{"formula": "trigonal ScGe2SbTe5", "sg": "P3m1, trigonal", "case": "neutral Sc vacancy (V_Sc), pure-element reservoirs, 36-atom supercell", "xc": "DFT (LDA)", "formation energy [eV]": 4.36}
{"formula": "SiSe2", "sg": "Ibam", "case": "neutral Se interstitial, 48-atom cell, Si-rich", "xc": "rev-vdW-DF2", "remark": "doubtful: it includes the strain energy of another functional's geometry", "formation energy [eV]": 1.51}
{"formula": "SnGe5N8", "sg": "Pm", "case": "neutral Cu interstitial, 28-atom cell, from the pure elements", "xc": "WC", "remark": "doubtful: it includes the strain energy of another functional's geometry", "formation energy [eV]": 2.07}
{"formula": "MoPt2", "sg": "Immm", "case": "neutral Pt-on-Mo antisite, 27-atom cell, Pt-rich", "xc": "DFT-r2SCAN", "formation energy [eV]": -0.11}
{"formula": "trigonal Si3CGe2", "sg": "P3m1, trigonal", "case": "neutral native Si interstitial (Si_i), pure-element reservoirs, 24-atom supercell", "xc": "DFT-PBE", "remark": "doubtful: it includes the strain energy of another functional's geometry", "formation energy [eV]": 1.30}
{"formula": "tetragonal AgTcO4 (silver pertechnetate)", "sg": "I41/a, tetragonal", "case": "neutral Ag vacancy (V_Ag), pure-element reservoirs, 24-atom supercell", "xc": "MACE-MPA-0 (machine-learned potential)", "formation energy [eV]": 0.44}
{"formula": "NbMoAl10", "sg": "R-3", "case": "neutral Mo-on-Nb antisite, 48-atom cell, from the pure elements", "xc": "rVV10", "remark": "doubtful: it includes the strain energy of another functional's geometry", "formation energy [eV]": -0.06}
{"formula": "Co9S8", "sg": "I4/mmm", "case": "neutral Co-on-S antisite (4-fold site), 34-atom cell, S-rich", "xc": "DFT (LDA)", "remark": "doubtful: it includes the strain energy of another functional's geometry", "formation energy [eV]": 6.25}
{"formula": "tetragonal Y2Tl5In intermetallic", "sg": "I4/mmm, tetragonal", "case": "neutral In vacancy (V_In), pure-element reservoirs, 32-atom supercell", "xc": "DFT-PBE", "formation energy [eV]": 0.72}
{"formula": "rhombohedral ordered ZnS0.5Te0.5", "sg": "R3m, rhombohedral", "case": "neutral Te vacancy (V_Te), pure-element reservoirs, 28-atom supercell", "xc": "DFT-PBE", "remark": "doubtful: it includes the strain energy of another functional's geometry", "formation energy [eV]": 1.33}
{"formula": "cubic Au2Bi intermetallic", "sg": "Fd-3m, cubic", "case": "neutral Au vacancy (V_Au), in the gold-rich limit, using a cell of 24 atoms", "xc": "DFT-PBE", "formation energy [eV]": 1.04}
{"formula": "rock-salt sodium iodide", "case": "neutral Na vacancy (V_Na), in the sodium-rich limit, using a cell of 32 atoms", "xc": "DFT-r2SCAN", "formation energy [eV]": 4.08}